When Ni2Ge in P6_3/mmc, no. 194 (+2% equibiaxial strain in (0001), other strain components zero) is calculated with PET-OMat-S (machine-learned potential), the energy relative to the unstrained cell is 12.88 meV/atom and the mean in-plane stress, positive in tension is 8.275 GPa.

When WZnAl2 in I-4m2 (+2% biaxial strain in the (001) plane) is calculated with hybrid DFT (HSE06), the energy relative to the unstrained cell is 13.07 meV/atom and the mean in-plane stress, positive in tension is 6.878 GPa.

When Al4CdAs4S in R3m, no. 160 (+1.5% biaxial strain parallel to (0001)) is calculated with PET-MAD-S 1.6 (machine-learned potential), the energy relative to the unstrained cell is 4.540 meV/atom and the mean in-plane stress, positive in tension is 2.040 GPa.

When AlYN2 in P3m1, no. 156 (ε_[1-100] = +3%, uniaxial) is calculated with PET-OMat-S (machine-learned potential), the energy relative to the unstrained cell is 4.352 meV/atom and the uniaxial stress, positive in tension is 3.253 GPa.

We ran DFT (r2SCAN) on CdZn2SSe2 in Cm (+1% uniaxial strain along [100]) and found that its energy relative to the unstrained cell is 0.627 meV/atom and its uniaxial stress, positive in tension is 0.858 GPa.

We ran MACE-MPA-0 (machine-learned potential) on ZrHf2N in Cmmm, no. 65 (ε_[010] = -1.2%, uniaxial) and found that its energy relative to the unstrained cell is 1.477 meV/atom and its uniaxial stress, positive in tension is -2.201 GPa.

We ran DFT (r2SCAN) on 3C-SiC in F-43m (+1% biaxial strain in the (111) plane, other dimensions held) and found that its energy relative to the unstrained cell is 3.885 meV/atom and its mean in-plane stress, positive in tension is 6.012 GPa.

We ran rVV10 on tetragonal PbO (+3% biaxial strain parallel to (110)) and found that its energy relative to the unstrained cell is 9.525 meV/atom and its mean in-plane stress, positive in tension is 2.300 GPa.

When wurtzite InP (+4.5% [11-20]/[0001] shear strain) is calculated with PET-OMAD-S (machine-learned potential), the energy relative to the unstrained cell is 4.306 meV/atom and the shear stress is 1.181 GPa.

We ran DFT (PBEsol) on InAl3P2Sb2 in R3m (+1.5% biaxial strain in the (0001) plane) and found that its energy relative to the unstrained cell is 4.591 meV/atom and its mean in-plane stress, positive in tension is 1.866 GPa.

We ran PET-OMat-S+D3(BJ) (machine-learned potential) on Cd4Zn3S5Te2 in R3m (-0.5% biaxial strain in the (0001) plane) and found that its energy relative to the unstrained cell is 0.334 meV/atom and its mean in-plane stress, positive in tension is -0.433 GPa.

We ran PET-OMat-S+D3(BJ) (machine-learned potential) on AlGa3PAs3 in P3m1, no. 156 (-2% biaxial strain parallel to (0001)) and found that its energy relative to the unstrained cell is 9.622 meV/atom and its mean in-plane stress, positive in tension is -3.587 GPa.